Crystal; Space group; Theory; Result
BaPt2Sn2; P4/nmm; r2SCAN; "interband ε2 (3 eV) 5.9; interband ε2 (5 eV) 7.5"
YMoF6; R-3; r2SCAN+U; "energy above hull 53 meV/atom; density 3.47 g/cm³"
C4H4BrN2O3Rb; P21/c; r2SCAN+rVV10; "elastic constant (C11) 40.1 GPa; elastic constant (C12) 16.5 GPa; elastic constant (C13) 9.5 GPa; elastic constant (C22) 35.7 GPa; elastic constant (C23) 11.0 GPa; elastic constant (C33) 17.7 GPa"
CsRuH2Cl8; C2/m; r2SCAN+rVV10; volume 25.8 Å³/atom
Ca2O7SrTi2; I4/mmm; r2SCAN; "electron density of states mass 1.5 m_e; effective density of conduction states at 300 K 4.6e+19 per cm³; distance to the next conduction band 0.05 eV; hole mass 1.6 m_e; hole density of states mass 2.7 m_e; effective density of valence states at 300 K 1.1e+20 per cm³"
Bi2ZnTiO6; Cm; r2SCAN+rVV10 shifted to the HSE06 gap; "onset of direct absorption at 1 per μm 4.11 eV; calculated onset above band gap 1.49 eV; onset of direct absorption at 10 per μm 4.78 eV; direct absorption at 589 nm 0.00 per μm; efficiency of an ideal solar cell 0.5 μm thick by direct absorption 0.0 %"
F4In2V; Pbam; r2SCAN+U; "plasma frequency 0.38 eV; rms Fermi velocity 2.34 ×10⁵ m/s; resistivity times mean free path 887 ×10⁻¹⁶ Ω m²; lowest plasma frequency 0.16 eV; highest plasma frequency 0.62 eV; resistivity times mean free path along best axis 360 ×10⁻¹⁶ Ω m²"
Ca2ZnSnF8; P2/m; r2SCAN; calculated least direct gap with spin-orbit coupling 4.26 eV
Na5O12Pu3; P-62m; r2SCAN+U; calculated band gap 0.00 eV
Fe2RhAl3; P4/mmm; r2SCAN; "reflectance (450 nm) 46 %; reflectance (550 nm) 51 %; reflectance (633 nm) 51 %; reflectance (650 nm) 52 %"
Ag3SeTe; R32; r2SCAN; "elastic constant (C11) 64.4 GPa; elastic constant (C12) 38.6 GPa; elastic constant (C13) 44.6 GPa; elastic constant (C33) 92.0 GPa; elastic constant (C44) 18.0 GPa; elastic constant (C14) 0.5 GPa"
Bi2CuF12; P-1; r2SCAN+rVV10 shifted to the HSE06 gap; "onset of direct absorption at 1 per μm 2.87 eV; calculated onset above band gap 0.04 eV; onset of direct absorption at 10 per μm 2.91 eV; direct absorption at 589 nm 0.00 per μm; efficiency of an ideal solar cell 0.5 μm thick by direct absorption 6.1 %"
AgInGeTe4; I-4; r2SCAN+rVV10; "field gradient Vzz (Ag) 2.06 ×10²¹ V/m²; field gradient's asymmetry (Ag) 0.00; field gradient Vzz (In) 2.87 ×10²¹ V/m²; field gradient's asymmetry (In) 0.00; quadrupole coupling size (In) 53.5 MHz; highest NQR line (In) 8.92 MHz"
HI5Li4; Cm; r2SCAN+rVV10; calculated band gap 3.36 eV
TiNbO4; Cmmm; r2SCAN+U; "site moments (Ti) 0.46 μB; site moments (Nb) 0.21 μB"
CaLaRu2Si4; Pm; r2SCAN; elastic constant (C46) -7.3 GPa
MgNi4Ti3; R-3m; r2SCAN; "mean Bader charge (Mg) 1.56 e; mean Bader charge (Ti) 1.35 e; mean Bader charge (Ni) -1.40 e"
Sr11In3Al4; Fm-3m; r2SCAN; "quadrupole coupling size (Al) 5.61 MHz; highest NQR line (Al) 1.68 MHz"
Ga2Mg8Zn; Immm; r2SCAN; "colour CIELAB (L*) 91; colour CIELAB (a*) 0.00; colour CIELAB (b*) -2; colour CIELAB (C*) 2"
Ru3Sc2Zr; P4/mmm; r2SCAN; "absorption of a small sphere in water (400 to 700 nm) 12 μm²/μm³; absorption of a small sphere in water (700 to 1350 nm) 8.6 μm²/μm³"
PrRb3Te6Tm2; C2/m; r2SCAN+rVV10; mean electron mass 0.50 m_e
Ge2MnNiSc; I-4m2; r2SCAN; "elastic constant (C11) 167 GPa; elastic constant (C12) 83.9 GPa; elastic constant (C13) 82.5 GPa; elastic constant (C33) 204 GPa; elastic constant (C44) 53.8 GPa; elastic constant (C66) 49.2 GPa"
As3NaZn4; R-3m; r2SCAN shifted to the HSE06 gap; "refractive index at long wavelengths 3.42; electronic permittivity 11.7; refractive index at 589 nm 4.28; birefringence at long wavelengths 0.244; birefringence at 589 nm 0.472; onset of direct absorption at 1 per μm 1.57 eV"
KS8V5; Cm; r2SCAN shifted to the HSE06 gap; "refractive index at 589 nm (along b) 3.09; refractive index at 589 nm (at 37° from c) 3.08; refractive index at 589 nm (at 52° from a) 3.68"
STe2Y6; C2/m; r2SCAN+rVV10; "mean Bader charge (Y) 0.92 e; mean Bader charge (Te) -1.81 e; mean Bader charge (S) -1.89 e"
BiIn5Sn; P4/mmm; r2SCAN; "colour CIELAB (L*) 93; colour CIELAB (a*) -1; colour CIELAB (b*) 2; colour CIELAB (C*) 2"
ordered SnTe0.2S0.8; C2/m; r2SCAN+rVV10; "electrons per atom (filled shells, Sn 5s) 1.9; band centre from the Fermi level (filled shells, Sn 5s) -6.43 eV; electrons per atom (filled shells, Sn 5p) 1.7; electrons per atom (filled shells, Te 5s) 1.7; band centre from the Fermi level (filled shells, Te 5s) -12.03 eV; electrons per atom (filled shells, Te 5p) 4.3"
LiLa2AsO6; C2/m; r2SCAN; mean electron mass 0.82 m_e
H2RbSe2Tl; I4/m; r2SCAN+SOC; r2SCAN gap with the coupling 1.75 eV
Bi2Cs4O5; Cm; r2SCAN+rVV10; "nearest neighbours (Bi–O) 2.02 Å; nearest neighbours (Cs–O) 2.90 Å"
AlAs2K2Na; Ibam; r2SCAN+SOC; "valence spin splitting 0.00 meV; valence spin splitting coefficient α 0.00 eV Å; conduction spin splitting 0.00 meV; conduction spin splitting coefficient α 0.00 eV Å"
RbAgAl2Br8; P-3; r2SCAN+rVV10; energy of formation -1.29 eV/atom